{"compound": "Mg5Mo6O15", "space_group": "I-4m2", "system": "(001) surface", "method": "DFT (r2SCAN)", "surface energy [J m-2]": 1.11}
{"compound": "MgZnTe2", "space_group": "I-42d", "system": "(110) surface", "method": "DFT (r2SCAN)", "surface energy [J m-2]": 0.34}
{"compound": "Co₃GeSi₂ (0001)", "space_group": "P6/mmm", "system": "non-spin-polarized", "method": "DFT (r2SCAN)", "surface energy [J m-2]": 2.05}
{"compound": "PtRbCs₅Te₂ (1 1 0)", "space_group": "Pm", "method": "r2SCAN+rVV10", "surface energy [J m-2]": 0.28}
{"compound": "ordered NaTa₀.₅Nb₀.₅Te₂ (0 1 0)", "space_group": "Pmmn", "method": "r2SCAN+rVV10", "surface energy [J m-2]": 0.65}
{"compound": "SrSnTe2", "space_group": "Pm", "system": "(001) surface", "method": "DFT (r2SCAN)", "surface energy [J m-2]": 0.32}
{"compound": "WNaS₃ (1 0 1)", "space_group": "P-1", "method": "r2SCAN+rVV10", "surface energy [J m-2]": 0.34}
{"compound": "CaLaBiO2F4", "space_group": "P3m1", "system": "(0001) surface", "method": "DFT (r2SCAN)", "remark": "may be polar", "surface energy [J m-2]": 0.65}
{"compound": "BaCs₂SiO₄ (1 1 2)", "space_group": "Cmce", "method": "DFT (r2SCAN)", "surface energy [J m-2]": 0.43}
{"compound": "AlGaS₃ (0 1 0)", "space_group": "Cc", "method": "r2SCAN+rVV10", "surface energy [J m-2]": 0.64}
{"compound": "CrCu₃S₄ (2 1 1)", "space_group": "P-43m", "method": "DFT (r2SCAN)", "surface energy [J m-2]": 0.54}
{"compound": "Bi₂Ba₄Te (3 1 0)", "space_group": "I-42d", "method": "r2SCAN+rVV10", "remark": "may be polar", "surface energy [J m-2]": 0.65}
{"compound": "Cu₃AsS₄ (1 1 0)", "space_group": "I-42m", "method": "DFT (r2SCAN)", "surface energy [J m-2]": 0.38}
{"compound": "PtNb₂Te₄ (1 0 3)", "space_group": "C2/m", "method": "DFT (r2SCAN)", "surface energy [J m-2]": 0.21}
{"compound": "InAsS4", "space_group": "I-4", "system": "(001) surface", "method": "r2SCAN+rVV10", "surface energy [J m-2]": 0.41}
{"compound": "Li₂₃N₈H (10-10)", "space_group": "P3m1", "method": "DFT (r2SCAN)", "remark": "may be polar", "surface energy [J m-2]": 1.34}